Compound & System & Functional & Remark & Bond dissociation energy at 0 K [eV] \\
\hline
the gas-phase dissociation AsH2(iPr) → AsH(iPr) + H & - & PBE0-D3(BJ)//ωB97X-D3(BJ) & not checked against measurements & 3.00 \\
gas-phase dissociation BH2(SiMe3) → BH(SiMe3) + H & - & PBE0-D3(BJ)//ωB97X-D3(BJ) & not checked against measurements & 4.11 \\
dissociation of gaseous GaCl₂(NH₃) into GaCl₂ and NH₃ & - & PBE0-D3(BJ)//ωB97X-D3(BJ) & not checked against measurements & 0.93 \\
the gas-phase dissociation MoOClBr → MoOCl + Br & - & PBE0-D3(BJ)//ωB97X-D3(BJ) & not checked against measurements & 3.79 \\
dissociation of gaseous SnCl₂(NH₂)₂ into SnCl₂(NH₂) and NH₂ & - & CCSD(T)//ωB97X-D3(BJ) & not checked against measurements & 3.12 \\
the gas-phase dissociation Mo(PhEt)(CO) → Mo(PhEt) + CO & PhEt: ethylbenzene & r2SCAN-D4//ωB97X-D3(BJ) & not checked against measurements & 2.47 \\
gas-phase dissociation Zn(NEtMe)2 → Zn(NEtMe) + NEtMe & - & ωB97M-V//ωB97X-D3(BJ) & not checked against measurements & 3.05 \\
Sn(SiH₃)(g) dissociating to Sn(g) and SiH₃(g) & - & PBE0-D3(BJ)//ωB97X-D3(BJ) & not checked against measurements; an atom's spin-orbit lowering may be too small & 2.17 \\
gas-phase dissociation Sn(nBu)Cl3 → SnCl3 + nBu & - & r2SCAN-D4//ωB97X-D3(BJ) & not checked against measurements & 2.53 \\
gas-phase dissociation Nb(OEt) → Nb + OEt & - & B2GP-PLYP-D3(BJ)//ωB97X-D3(BJ) & not checked against measurements; a structure keeps a stray imaginary mode & 4.33 \\
gas-phase dissociation AsH2(NHtBu) → AsH(NHtBu) + H & - & r2SCAN-D4//ωB97X-D3(BJ) & not checked against measurements & 2.73 \\
gas-phase dissociation MoOCl(NEtMe) → MoCl(NEtMe) + O & - & r2SCAN-D4//ωB97X-D3(BJ) & not checked against measurements; a ground state's spin is unsure & 6.66 \\